DFT results

Crystal, Space group, Case, Method, Remark, Result, experiment
rhombohedral WSiC₂(112̄0) surface, "R3m, #160", 7.8-Å-thick slab, r2SCAN, doubtful: it includes the strain energy of another functional's geometry, surface energy per unit area 2.06 J/m2, -
rhombohedral Mg₆P₃BrCl₂, "R32, #155", -, PBEsol, -, electron effective mass m* 0.26 m_e, -
orthorhombic PbSe, "Cmcm, #63", "2D sheet, 1L", HSE06@PBE, -, electron affinity χ 2.94 eV, PbSe (Fm-3m): electron affinity = 4.2 eV
tetragonal Sr₂CuO₄, "I4/mmm, #139", -, PBEsol+D3, -, density of electronic states g(E) within roughly 0.2 eV on either side of the Fermi level 0.645 states/eV per atom, -
tetragonal ordered Cs₀.₂₅Rb₀.₂₅K₀.₅NbO₃, "I4/mmm, #139", -, r2SCAN, -, ΔEf -2.67 eV atom⁻¹, -
orthorhombic NbNi₃(100) surface, "Pmmn, #59", 8.4-Å-thick slab, r²SCAN+rVV10, -, electron work function 4.87 eV, -
Cs₂SnI₆ double perovskite(111) surface, -, 13.9-Å-thick slab, PBE, -, mean nearest-neighbour distance 3.178 angstrom; z_max − z_min of the slab's atomic positions 10.32 angstrom; separation of the closest pair of atoms 2.898 angstrom, -
trigonal Hf₂TiC₃, "P3̄m1, #164", -, PBEsol, -, elastic stiffness c33 472.2 GPa; elastic stiffness c44 193.8 GPa; Voigt-Reuss-Hill Poisson ratio ν_VRH 0.204; longitudinal acoustic velocity (polycrystalline average) 6.830 km/s; transverse sound velocity vt of the polycrystalline aggregate 4.167 km/s; θD from elastic constants 606.2 K, -